First-principles data

When [Rh(NH3)(OH)(H2O)4]2+ in water (octahedral, singlet) is calculated with B3LYP-D4/C-PCM with 12 explicit outer waters, the Rh–NH₃ distance (mean) is 2.032 Å, the average Rh–O(hydroxide) bond length is 2.007 Å, the average Rh–OH₂ bond length is 2.074 Å, the number of hydrogen bonds donated to outer-sphere water molecules is 8 and the count of accepted hydrogen bonds from outer-sphere water is 3.